Simulation summary

We ran r2SCAN meta-GGA on Te incorporated on the Sb sublattice ($\mathrm{Te_{Sb}}$) (next to 1 Ga and 3 In) in trigonal InGa$_{2}$AsSb$_{2}$ (P3m1) (1-in-8 replacement) and found that its energy of substitution is -0.1 eV.

When the (010) surface of HfZrO4 (Pc) (15.1 Å film) is calculated with DFT (PBEsol), the electron affinity χ is 3.6 eV.

When the (11-20) surface plane of rhombohedral InAlO$_{3}$ (R3m) (film thickness 6.5 Å) is calculated with r2SCAN meta-GGA, the mean nearest-neighbour distance is 1.872 Å, the slab thickness d between the centres of the outermost atoms is 6.294 Å and the minimum interatomic distance is 1.718 Å.

We ran SCAN on the (110) surface of inverse Heusler Mn2CoAl (F-43m) (4.0 Å film) and found that its work function is 4.3 eV.

We ran DFT-LDA on a (0001) slab of cobalt metal (≈12 Å thick, Co → Cu substitution at the outermost Co sites) and found that its density of states within about 0.2 eV of the Fermi energy is 0.822 states/eV per atom, its spin polarization near the Fermi level is -54.85 % and its maximum local spin moment is 1.623 μ_B.

When the (110) surface plane of cubic cadmium monosulfide (F-43m) (film thickness 6.2 Å) is calculated with DFT (PBEsol), the mean nearest-neighbour distance is 2.474 Å, the slab thickness d between the centres of the outermost atoms is 4.409 Å and the minimum interatomic distance is 2.451 Å.

We ran AM05 on monoclinic WMoSi$_{4}$ (C2/m) (remark: doubtful: it includes the strain energy of another functional's geometry) and found that its ΔH$_{f}$ is -0.6 eV atom⁻¹.

We ran r2SCAN meta-GGA on the (11-20) surface of InAlPSb (R3m) (6.4 Å film) and found that its mean nearest-neighbour distance is 2.466 Å, its slab thickness d between the centres of the outermost atoms is 4.920 Å and its minimum interatomic distance is 2.303 Å.

We ran DFT-LDA on Cd3In2GeO8 (Cm) and found that its In–neighbour distance averaged over the 6 closest atoms is 2.213 Å.

We ran HSE06@PBE on the (001) surface plane of orthorhombic Mg$_{2}$ZnO$_{3}$ (Immm) (film thickness 18.1 Å) and found that its calculated energy gap is 3.1 eV.

We ran rSCAN on Sn at a substitutional site ($\mathrm{Sn_{Sb}}$) in rhombohedral elemental antimony (1-in-32 replacement) (remark: doubtful: it includes the strain energy of another functional's geometry) and found that its energy of substitution is 0.0 eV.

When MgZrRuGa (F-43m) is calculated with DFT (PBEsol), the lattice constant a is 6.428 Å.